First-principles data

When the 193Ir Mössbauer spectrum of IrTe3 [P21/c] is calculated with r²SCAN+rVV10, the site-averaged isomer shift δIS (rel. to Ir metal) is -0.52 mm/s.
When the 193Ir nuclear gamma resonance (NGR) spectrum of Ga₅ZnIr₆ [Cmmm] is calculated with r2SCAN, the site-averaged isomer shift δIS (rel. to Ir metal) is -1.26 mm/s.
When the 193Ir Mössbauer spectrum of CaIr2Al4 [Pnma] is calculated with r2SCAN, the site-averaged isomer shift δIS (rel. to Ir metal) is 1.37 mm/s.
When the 193Ir Mössbauer spectrum of MoIr2Pt [Ama2] is calculated with r2SCAN, the site-averaged isomer shift δIS (rel. to Ir metal) is 0.34 mm/s.
We ran r2SCAN on the 193Ir nuclear gamma resonance (NGR) spectrum of Ir₅NiY₆ [Cmmm] and found that its site-averaged isomer shift δIS (rel. to Ir metal) is 1.56 mm/s.
When the 193Ir nuclear gamma resonance (NGR) spectrum of IrCoTa₂Ge₂ [Pm] is calculated with r2SCAN, the site-averaged isomer shift δIS (rel. to Ir metal) is 1.45 mm/s.
When the 193Ir nuclear gamma resonance (NGR) spectrum of PtIr₃La₂As₄ [P4̄m2] is calculated with r2SCAN, the site-averaged isomer shift δIS (rel. to Ir metal) is -0.30 mm/s.
We ran r2SCAN on the 193Ir nuclear gamma resonance (NGR) spectrum of Ir₂CaSi [I4₁/amd] and found that its site-averaged isomer shift δIS (rel. to Ir metal) is 1.16 mm/s.
We ran r2SCAN on the 193Ir Mössbauer spectrum of ScZr2Ir4Zn [R-3m] and found that its site-averaged isomer shift δIS (rel. to Ir metal) is 0.78 mm/s.
We ran r2SCAN on the 193Ir nuclear gamma resonance (NGR) spectrum of Ir₅Ru [Cmmm] and found that its site-averaged isomer shift δIS (rel. to Ir metal) is 0.27 mm/s.
We ran r2SCAN on the 193Ir nuclear gamma resonance (NGR) spectrum of Ir₁₂BaB₆ [R3̄m] and found that its site-averaged isomer shift δIS (rel. to Ir metal) is -0.36 mm/s.
When the 193Ir nuclear gamma resonance (NGR) spectrum of Ir₅NiSc₂B₂ [P4/mbm] is calculated with r2SCAN, the site-averaged isomer shift δIS (rel. to Ir metal) is 0.10 mm/s.